Relaxed structures from a DFT study of interstitial H in amorphous In-Ga oxide (In:Ga = 1:5)

They can include metastable forms and reference structures, such as a clean host or a free molecule. Learned potentials proposed many of the starting structures, and made any amorphous part.

A periodic cell (Ga60HIn12O108, charge +1), relaxed in r2SCAN:
181
Lattice="12.9771 0 0 0 12.9771 0 0 0 12.9771" pbc="T T T"
Ga 7.941 1.988 0.066
O 6.564 3.361 0.089
O 11.248 5.262 0.118
Ga 11.484 7.182 0.103
Ga 2.633 8.211 0.099
Ga 8.313 9.304 0.128
O 12.339 9.961 0.141
O 4.199 4.344 0.215
O 11.986 2.363 0.293
Ga 12.857 4.042 0.42
H 7.499 4.615 0.507
In 10.843 11.367 0.489
O 8.195 5.359 0.614
O 1.577 3.131 0.674
Ga 4.955 5.97 0.653
O 2.182 12.732 0.673
O 9.915 7.833 0.788
O 3.25 6.66 0.868
O 5.042 12.185 0.875
O 9.469 2.726 0.964
Ga 2.466 4.868 0.976
Ga 9.867 4.518 1.108
O 4.035 1.674 1.188
In 7.33 12.062 1.159
O 7.491 8.022 1.349
Ga 5.577 2.615 1.493
O 12.615 7.658 1.545
O 1.97 9.306 1.48
O 8.979 10.516 1.515
O 6.973 1.266 1.677
Ga 10.96 1.669 1.689
O 4.782 9.461 1.655
Ga 0.059 9.541 1.887
Ga 2.512 2.329 2.003
O 10.772 12.837 2.02
Ga 8.959 7.03 2.126
O 12.792 4.659 2.226
O 5.578 6.388 2.313
Ga 5.971 8.245 2.331
O 0.311 11.444 2.403
Ga 1.812 12.412 2.419
O 3.068 4.02 2.622
O 9.707 5.413 2.739
Ga 3.273 9.7 2.695
Ga 4.877 12.35 2.72
Ga 0.014 6.413 2.803
O 6.162 3.607 2.919
O 11.309 10.13 2.95
O 6.533 11.55 3.02
O 1.837 6.291 3.227
Ga 9.52 9.798 3.171
O 3.269 11.493 3.159
O 1.811 1.128 3.263
O 11.629 2.18 3.311
Ga 11.755 11.939 3.454
Ga 5.83 5.197 3.739
O 9.101 8.05 3.667
O 5 0.852 3.757
In 7.059 1.883 3.848
O 8.968 2.608 3.866
O 0.737 8.768 3.934
O 6.299 8.584 4.078
In 12.438 3.914 4.177
O 3.582 8.625 4.159
Ga 2.64 4.872 4.251
O 7.395 5.89 4.512
O 12.215 6.05 4.451
Ga 2.069 7.619 4.497
O 8.835 10.684 4.625
Ga 10.36 1.741 4.741
In 9.164 4.666 4.721
Ga 7.191 11.518 4.746
O 4.387 5.217 4.849
O 10.806 12.913 4.781
O 1.418 3.568 4.856
Ga 7.693 7.688 4.9
O 12.839 11.487 5.039
Ga 1.57 1.712 5.059
O 7.507 0.313 5.183
Ga 12.931 9.694 5.294
Ga 4.979 9.092 5.407
O 10.884 3.497 5.517
Ga 4.767 1.086 5.557
O 5.826 2.58 5.553
O 5.85 10.728 5.69
O 2.244 6.32 5.804
O 0.048 1.292 5.98
Ga 11.657 6.852 6.025
O 11.471 8.713 5.96
O 2.997 1.278 6.099
Ga 11.862 12.498 6.301
O 8.349 3.717 6.362
O 8.116 8.514 6.434
O 10.091 5.986 6.452
O 5.496 7.693 6.55
O 3.678 9.945 6.572
In 9.342 10.109 6.622
O 9.872 1.37 6.703
In 4.287 6.058 6.819
Ga 8.2 0.613 6.891
O 0.889 9.637 6.929
O 5.015 0.035 7.033
Ga 6.721 3.236 6.986
Ga 10.035 3.152 7.249
O 11 11.056 7.219
Ga 4.784 11.229 7.318
O 8.162 11.828 7.332
O 12.781 6.523 7.451
O 5.672 4.586 7.746
Ga 1.536 6.058 7.7
Ga 2.491 9.264 7.74
Ga 0.083 1.662 7.82
O 2.966 4.779 7.919
Ga 3.327 0.785 7.974
O 7.283 1.771 8.048
O 2.7 7.455 8.126
In 6.864 8.369 8.144
In 12.114 9.517 8.087
O 12.41 12.923 8.064
O 11.841 3.008 8.156
Ga 9.794 6.048 8.302
O 5.864 10.309 8.526
O 1.771 1.805 8.561
O 8.126 6.695 8.556
O 3.273 12.027 8.641
O 9.266 4.044 8.705
O 4.503 1.977 8.769
O 10.746 7.971 8.773
Ga 7.413 11.202 8.889
Ga 4.07 3.749 9.009
O 8.508 9.718 8.951
In 6.781 5.417 9.391
O 5.688 7.245 9.501
O 0.365 8.62 9.538
O 2.936 9.494 9.543
O 11.149 5.55 9.587
Ga 12.245 7.036 9.648
O 0.982 6.11 9.717
Ga 11.884 3.883 9.785
Ga 11.884 12.42 9.764
In 6.308 1.422 9.906
Ga 2.083 7.818 10.05
O 11.694 10.575 10.053
O 5.582 3.919 10.232
O 7.37 12.484 10.175
Ga 2.9 11.189 10.265
O 12.889 0.987 10.441
Ga 1.613 2.13 10.418
In 9.89 9.065 10.418
O 10.363 0.238 10.527
Ga 9.035 3.511 10.468
O 0.479 3.623 10.707
O 3.03 3.581 10.671
O 8.224 5.127 10.919
O 3.226 6.523 10.898
O 10.729 3.025 10.963
Ga 1.836 5.057 11.006
Ga 4.808 7.461 11.047
O 7.988 2.147 11.099
O 1.179 11.213 11.068
Ga 8.882 12.397 11.231
Ga 0.039 9.622 11.324
O 2.355 0.804 11.432
O 11.609 7.903 11.376
O 8.346 8.143 11.598
O 4.067 11.587 11.638
Ga 11.519 1.438 11.652
O 5.1 1.464 11.673
Ga 4.877 3.312 11.817
O 1.4 8.367 11.782
O 9.473 10.671 11.862
Ga 7.856 6.473 12.1
O 5.971 6.516 12.215
O 4.22 8.826 12.154
Ga 0.982 12.698 12.191
Ga 3.86 0.311 12.627
O 12.134 12.786 12.555
O 1.105 5.392 12.71
Ga 4.992 10.44 12.84
O 6.836 10.454 12.803
O 8.611 0.181 12.888

A periodic cell (Ga60HIn12O108, charge +1), relaxed in HSE06:
181
Lattice="12.9771 0 0 0 12.9771 0 0 0 12.9771" pbc="T T T"
Ga 7.939 1.985 0.067
O 6.552 3.339 0.096
O 11.24 5.269 0.147
Ga 11.476 7.184 0.122
Ga 2.628 8.21 0.1
O 12.341 9.976 0.136
O 4.197 4.351 0.19
Ga 8.314 9.293 0.152
O 11.969 2.38 0.282
Ga 12.851 4.047 0.437
H 7.508 4.62 0.496
In 10.852 11.374 0.478
O 8.198 5.353 0.586
O 1.564 3.122 0.681
Ga 4.938 5.972 0.655
O 2.179 12.743 0.668
O 9.922 7.846 0.822
Ga 2.468 4.846 0.945
O 3.232 6.649 0.858
O 5.048 12.187 0.87
O 9.464 2.724 0.965
Ga 9.853 4.516 1.114
O 4.038 1.677 1.179
In 7.328 12.052 1.155
O 7.498 8.018 1.377
Ga 5.584 2.591 1.508
O 1.972 9.295 1.492
O 8.982 10.52 1.515
O 12.618 7.665 1.555
O 6.978 1.258 1.689
Ga 10.964 1.667 1.679
O 4.785 9.452 1.662
Ga 0.061 9.549 1.875
Ga 2.514 2.325 1.995
O 10.792 12.835 2.008
Ga 8.968 7.04 2.148
O 12.808 4.674 2.23
O 5.568 6.386 2.31
Ga 5.971 8.239 2.343
O 0.324 11.438 2.412
Ga 1.817 12.412 2.41
O 3.065 4.019 2.6
O 9.671 5.405 2.741
Ga 3.278 9.698 2.698
Ga 4.882 12.35 2.712
Ga 0.032 6.425 2.813
O 6.158 3.594 2.925
O 11.31 10.136 2.939
O 6.534 11.552 3.011
O 3.276 11.495 3.138
O 1.846 6.295 3.248
Ga 9.526 9.806 3.17
O 1.821 1.126 3.258
O 11.612 2.203 3.297
Ga 11.763 11.932 3.45
Ga 5.84 5.194 3.728
O 9.104 8.065 3.679
O 5.009 0.844 3.756
In 7.063 1.873 3.853
O 8.955 2.609 3.884
O 0.749 8.752 3.968
O 6.293 8.563 4.091
In 12.437 3.92 4.167
Ga 2.646 4.864 4.229
O 3.586 8.639 4.169
O 12.211 6.043 4.442
O 7.398 5.893 4.511
Ga 2.09 7.617 4.512
O 8.83 10.687 4.623
Ga 10.36 1.746 4.734
In 9.157 4.659 4.728
Ga 7.182 11.512 4.737
O 1.416 3.568 4.829
O 4.393 5.194 4.832
O 10.83 12.926 4.771
Ga 7.7 7.691 4.906
O 12.829 11.467 5.037
Ga 1.579 1.717 5.053
O 7.5 0.301 5.183
Ga 12.943 9.683 5.317
Ga 4.979 9.083 5.423
O 10.885 3.499 5.503
Ga 4.769 1.089 5.551
O 5.846 2.566 5.554
O 5.847 10.722 5.685
O 2.281 6.327 5.816
O 0.073 1.276 5.978
Ga 11.671 6.835 6.025
O 11.496 8.69 5.976
O 3.007 1.301 6.094
Ga 11.865 12.482 6.293
O 8.352 3.727 6.371
O 8.105 8.534 6.436
O 10.098 5.983 6.451
O 5.48 7.684 6.571
O 3.68 9.942 6.586
In 9.326 10.126 6.618
O 9.855 1.376 6.682
In 4.3 6.027 6.791
Ga 8.195 0.609 6.886
O 4.999 0.029 7.017
Ga 6.729 3.231 6.987
O 0.882 9.666 6.96
Ga 10.041 3.148 7.237
O 11.002 11.03 7.2
Ga 4.785 11.227 7.316
O 8.174 11.831 7.349
O 12.795 6.495 7.434
O 5.686 4.582 7.74
Ga 1.549 6.074 7.704
Ga 0.082 1.651 7.81
Ga 2.485 9.278 7.754
O 2.986 4.801 7.931
Ga 3.337 0.787 7.968
O 7.277 1.763 8.046
O 11.841 2.996 8.14
O 2.677 7.479 8.147
In 6.868 8.366 8.148
In 12.102 9.501 8.092
O 12.37 12.931 8.054
Ga 9.792 6.038 8.295
O 8.12 6.681 8.529
O 5.875 10.309 8.512
O 1.767 1.782 8.553
O 3.287 12.036 8.649
O 9.287 4.036 8.7
O 4.512 1.98 8.767
O 10.746 7.975 8.799
Ga 7.416 11.195 8.896
Ga 4.064 3.747 9.021
O 8.5 9.712 8.973
In 6.766 5.429 9.377
O 5.724 7.267 9.537
O 11.149 5.551 9.574
O 0.345 8.625 9.558
O 2.92 9.509 9.553
O 0.97 6.125 9.725
Ga 12.232 7.041 9.689
Ga 11.873 3.879 9.76
Ga 11.871 12.425 9.758
In 6.312 1.413 9.902
Ga 2.07 7.826 10.053
O 11.696 10.585 10.051
O 5.564 3.949 10.233
O 7.376 12.484 10.171
Ga 2.901 11.2 10.268
O 12.886 0.976 10.434
Ga 1.613 2.132 10.403
In 9.89 9.071 10.431
O 10.362 0.238 10.541
Ga 9.03 3.516 10.458
O 0.472 3.617 10.663
O 3.011 3.583 10.652
O 10.723 3.026 10.947
O 8.204 5.131 10.895
O 3.217 6.538 10.895
Ga 1.823 5.051 10.986
O 7.974 2.165 11.097
Ga 4.797 7.463 11.056
O 1.183 11.224 11.073
Ga 8.881 12.397 11.235
Ga 0.048 9.64 11.319
O 2.347 0.816 11.434
O 11.593 7.895 11.396
Ga 11.525 1.448 11.64
O 8.373 8.137 11.627
O 4.065 11.589 11.645
O 5.095 1.465 11.651
Ga 4.913 3.311 11.824
O 1.397 8.381 11.787
O 9.481 10.682 11.866
Ga 7.841 6.47 12.084
O 5.964 6.533 12.232
O 4.215 8.829 12.165
Ga 0.98 12.71 12.186
Ga 3.858 0.314 12.617
O 12.137 12.805 12.56
O 1.102 5.364 12.693
Ga 4.994 10.439 12.842
O 6.838 10.442 12.818
O 8.58 0.18 12.882

A periodic cell (Ga60HIn12O108, charge -1), relaxed in r2SCAN:
181
Lattice="12.9771 0 0 0 12.9771 0 0 0 12.9771" pbc="T T T"
Ga 7.885 2.011 0.086
O 6.415 3.197 0.069
O 11.232 5.301 0.132
Ga 11.452 7.226 0.121
Ga 2.652 8.198 0.112
Ga 8.336 9.328 0.115
O 12.406 10.009 0.119
O 4.173 4.318 0.222
O 11.968 2.379 0.27
Ga 12.83 4.116 0.36
In 10.866 11.368 0.471
O 2.4 12.084 0.536
O 1.553 3.243 0.55
Ga 5.004 5.904 0.648
O 8.373 5.672 0.745
O 5.098 12.195 0.833
O 3.305 6.649 0.853
O 9.982 8.055 0.866
O 9.433 2.752 0.951
Ga 2.454 4.891 0.978
Ga 9.807 4.554 1.124
O 3.903 1.575 1.198
In 7.327 12.06 1.159
H 1.131 0.954 1.366
O 7.477 8.147 1.354
Ga 5.456 2.53 1.523
O 12.614 7.676 1.546
O 1.959 9.215 1.523
O 8.988 10.591 1.503
O 4.756 9.498 1.629
O 6.942 1.24 1.719
Ga 10.948 1.71 1.674
Ga 2.271 2.246 1.926
Ga 0.08 9.556 1.885
Ga 8.945 7.007 2.018
O 10.845 12.863 1.968
O 12.822 4.676 2.21
O 5.606 6.394 2.297
Ga 5.942 8.275 2.3
Ga 1.776 12.574 2.258
O 0.355 11.447 2.407
O 2.946 3.936 2.597
Ga 3.249 9.808 2.664
Ga 4.847 12.391 2.686
O 9.819 5.402 2.804
Ga 0.023 6.431 2.797
O 6.092 3.57 2.903
O 11.319 10.148 2.921
O 6.488 11.536 3.006
Ga 9.532 9.759 3.103
O 3.233 11.585 3.121
O 1.856 6.286 3.211
O 11.63 2.202 3.296
Ga 11.805 11.946 3.439
O 1.944 1.145 3.482
O 9.088 8.015 3.605
Ga 5.835 5.181 3.704
O 5.04 0.854 3.778
In 7.062 1.879 3.843
O 8.975 2.592 3.862
O 0.716 8.731 3.948
O 6.274 8.556 4.063
O 3.571 8.692 4.123
In 12.433 3.938 4.154
Ga 2.617 4.826 4.213
O 7.379 5.858 4.525
O 12.256 6.065 4.463
Ga 2.103 7.626 4.46
O 8.826 10.648 4.567
Ga 10.374 1.738 4.737
In 9.183 4.659 4.705
Ga 7.19 11.51 4.708
O 4.371 5.189 4.799
Ga 7.698 7.672 4.841
O 10.865 12.928 4.764
O 1.373 3.614 4.949
O 12.85 11.466 5.045
O 7.56 0.293 5.156
Ga 1.563 1.747 5.175
Ga 12.926 9.678 5.296
Ga 4.972 9.094 5.383
O 10.909 3.477 5.521
Ga 4.751 1.123 5.563
O 5.863 2.584 5.564
O 5.873 10.711 5.684
O 2.275 6.35 5.795
Ga 11.663 6.851 6.028
O 11.453 8.705 5.953
O 0.075 1.248 6.13
O 3.031 1.396 6.205
Ga 11.915 12.508 6.316
O 8.386 3.701 6.355
O 8.118 8.481 6.395
O 10.105 5.971 6.456
O 5.466 7.696 6.543
O 3.676 9.962 6.553
In 9.353 10.081 6.552
O 9.892 1.348 6.707
In 4.314 6.013 6.772
Ga 8.214 0.593 6.876
O 0.879 9.623 6.934
O 5.044 0.041 7.014
Ga 6.756 3.243 6.998
O 10.987 11.052 7.168
Ga 10.064 3.133 7.251
Ga 4.798 11.24 7.292
O 8.181 11.804 7.312
O 12.791 6.515 7.452
O 5.725 4.612 7.735
Ga 1.557 6.058 7.671
Ga 2.497 9.25 7.711
O 2.981 4.773 7.9
Ga 3.336 0.819 8.011
Ga 0.064 1.577 8.014
O 7.306 1.754 8.043
O 2.703 7.452 8.123
In 6.864 8.358 8.113
In 12.103 9.559 8.099
O 12.448 12.8 8.136
O 11.838 2.992 8.191
Ga 9.777 6.015 8.297
O 5.871 10.308 8.499
O 8.123 6.685 8.57
O 3.289 12.044 8.618
O 1.792 1.799 8.671
O 4.542 2.013 8.748
O 9.267 4.035 8.702
O 10.76 7.98 8.758
O 8.502 9.685 8.94
Ga 7.431 11.179 8.868
Ga 4.015 3.75 9.055
In 6.749 5.439 9.43
O 5.691 7.279 9.506
O 0.375 8.616 9.52
O 2.959 9.486 9.505
O 11.139 5.559 9.582
Ga 12.26 7.03 9.595
O 0.991 6.106 9.701
Ga 11.855 3.885 9.811
In 6.297 1.378 9.889
Ga 11.942 12.389 9.887
Ga 2.103 7.817 10.031
O 11.664 10.536 10.072
O 7.387 12.468 10.148
Ga 2.918 11.171 10.221
O 12.809 1.142 10.309
O 5.499 3.986 10.257
In 9.882 9.037 10.415
O 10.367 0.237 10.549
Ga 1.564 2.149 10.536
Ga 8.994 3.498 10.463
O 2.961 3.582 10.682
O 0.415 3.675 10.808
O 3.239 6.523 10.878
O 1.146 11.228 10.921
O 10.681 3.046 10.98
Ga 1.812 5.09 11.042
O 8.187 5.093 10.951
O 7.938 2.142 11.081
Ga 4.817 7.461 11.062
Ga 8.875 12.406 11.241
Ga 0.035 9.583 11.296
O 11.628 7.913 11.377
O 4.166 11.585 11.509
O 2.222 0.833 11.631
O 4.98 1.414 11.568
Ga 11.52 1.469 11.636
O 8.381 8.111 11.613
Ga 4.883 3.263 11.839
O 1.451 8.405 11.761
O 9.482 10.68 11.855
O 4.226 8.835 12.145
Ga 7.869 6.435 12.155
O 5.981 6.509 12.21
Ga 1.048 12.5 12.309
O 12.183 12.729 12.393
Ga 3.847 0.229 12.604
O 1.091 5.525 12.717
Ga 5.008 10.453 12.803
O 6.856 10.474 12.752
O 8.577 0.212 12.881

A periodic cell (Ga60HIn12O108, charge -1), relaxed in HSE06:
181
Lattice="12.9771 0 0 0 12.9771 0 0 0 12.9771" pbc="T T T"
Ga 7.886 2.008 0.087
O 6.412 3.179 0.079
Ga 11.446 7.228 0.143
Ga 2.648 8.199 0.113
Ga 8.332 9.323 0.132
O 12.394 10.017 0.111
O 4.175 4.331 0.189
O 11.23 5.305 0.165
O 11.951 2.401 0.265
Ga 12.825 4.122 0.392
In 10.868 11.379 0.463
O 2.393 12.116 0.529
O 1.54 3.232 0.56
Ga 4.987 5.913 0.644
O 8.38 5.679 0.734
O 3.285 6.642 0.848
O 5.099 12.195 0.834
Ga 2.46 4.869 0.942
O 9.983 8.053 0.893
O 9.428 2.749 0.954
Ga 9.795 4.552 1.132
O 3.91 1.581 1.186
In 7.32 12.053 1.157
H 1.105 0.958 1.379
O 7.477 8.147 1.374
Ga 5.468 2.509 1.534
O 1.959 9.217 1.529
O 8.988 10.593 1.498
O 12.62 7.683 1.557
O 4.755 9.489 1.638
O 6.947 1.232 1.73
Ga 10.955 1.706 1.666
Ga 2.283 2.243 1.92
Ga 0.077 9.567 1.863
Ga 8.94 7.002 2.025
O 10.845 12.862 1.963
O 12.841 4.695 2.223
O 5.597 6.391 2.292
Ga 5.941 8.271 2.312
Ga 1.776 12.572 2.253
O 0.359 11.442 2.411
O 2.956 3.94 2.57
Ga 3.249 9.802 2.67
Ga 4.848 12.384 2.683
O 9.784 5.392 2.81
Ga 0.043 6.449 2.816
O 6.089 3.556 2.91
O 11.317 10.149 2.906
O 6.489 11.535 2.999
Ga 9.534 9.754 3.092
O 3.235 11.581 3.106
O 1.867 6.291 3.24
O 11.61 2.227 3.285
Ga 11.803 11.935 3.432
O 1.967 1.145 3.471
O 9.081 8.019 3.607
Ga 5.844 5.176 3.691
O 5.045 0.844 3.776
In 7.063 1.865 3.845
O 8.959 2.591 3.882
O 0.729 8.709 3.988
O 6.267 8.535 4.076
O 3.575 8.703 4.136
In 12.433 3.944 4.15
Ga 2.63 4.817 4.183
O 7.379 5.859 4.522
O 12.249 6.058 4.458
Ga 2.124 7.624 4.487
O 8.823 10.643 4.558
Ga 10.373 1.745 4.73
In 9.175 4.652 4.709
Ga 7.183 11.498 4.698
O 4.377 5.168 4.784
Ga 7.703 7.672 4.845
O 10.883 12.94 4.754
O 1.379 3.614 4.915
O 12.833 11.444 5.038
O 7.549 0.276 5.156
Ga 1.583 1.752 5.159
Ga 12.935 9.665 5.32
Ga 4.972 9.082 5.4
O 10.908 3.48 5.51
Ga 4.756 1.123 5.556
O 5.882 2.567 5.565
O 5.867 10.704 5.676
O 2.316 6.364 5.821
Ga 11.676 6.834 6.033
O 11.472 8.685 5.97
O 0.102 1.239 6.106
O 3.045 1.414 6.197
Ga 11.913 12.491 6.3
O 8.389 3.717 6.365
O 8.111 8.499 6.395
O 10.113 5.968 6.46
In 9.347 10.093 6.538
O 5.456 7.684 6.563
O 3.678 9.953 6.571
O 9.872 1.356 6.684
In 4.33 5.983 6.748
Ga 8.209 0.585 6.869
O 5.025 0.032 6.999
Ga 6.764 3.236 6.997
O 0.872 9.654 6.965
Ga 10.064 3.131 7.239
O 10.992 11.027 7.155
Ga 4.799 11.235 7.29
O 8.197 11.801 7.322
O 12.807 6.495 7.438
O 5.739 4.605 7.731
Ga 1.57 6.079 7.677
Ga 2.489 9.267 7.731
O 3.002 4.798 7.916
Ga 3.348 0.817 8.001
Ga 0.069 1.583 7.971
O 7.299 1.743 8.037
In 6.873 8.352 8.118
In 12.091 9.537 8.105
O 12.395 12.833 8.107
O 11.838 2.982 8.17
O 2.676 7.479 8.153
Ga 9.777 6.005 8.294
O 8.119 6.668 8.548
O 5.884 10.307 8.483
O 3.299 12.051 8.627
O 1.786 1.777 8.652
O 9.287 4.026 8.702
O 4.546 2.011 8.752
O 10.761 7.984 8.79
Ga 7.437 11.172 8.869
O 8.493 9.677 8.966
Ga 4.017 3.747 9.06
In 6.742 5.447 9.422
O 5.722 7.291 9.533
O 0.355 8.625 9.546
O 2.944 9.5 9.522
O 11.144 5.557 9.57
O 0.976 6.124 9.716
Ga 12.243 7.039 9.656
Ga 11.849 3.879 9.784
Ga 11.906 12.406 9.848
In 6.305 1.375 9.888
Ga 2.088 7.825 10.041
O 11.67 10.559 10.063
O 7.395 12.47 10.138
Ga 2.921 11.182 10.228
O 12.81 1.111 10.312
O 5.492 4.003 10.256
In 9.881 9.046 10.43
Ga 1.564 2.143 10.506
Ga 8.997 3.505 10.461
O 10.363 0.239 10.569
O 2.952 3.582 10.662
O 0.421 3.659 10.747
O 8.177 5.101 10.936
O 3.231 6.536 10.882
O 1.16 11.234 10.942
O 10.685 3.041 10.962
Ga 1.8 5.078 11.018
O 7.93 2.161 11.079
Ga 4.809 7.462 11.066
Ga 8.87 12.406 11.244
Ga 0.049 9.613 11.293
O 11.61 7.904 11.397
O 4.167 11.586 11.518
O 2.227 0.844 11.616
O 4.987 1.417 11.556
Ga 11.535 1.473 11.634
O 8.4 8.113 11.637
Ga 4.904 3.261 11.837
O 1.442 8.413 11.772
O 9.488 10.692 11.858
Ga 7.863 6.436 12.15
O 5.977 6.525 12.222
O 4.223 8.835 12.155
Ga 1.044 12.529 12.297
O 12.187 12.758 12.435
Ga 3.848 0.233 12.598
O 1.089 5.492 12.698
Ga 5.008 10.452 12.807
O 6.854 10.467 12.764
O 8.544 0.21 12.874
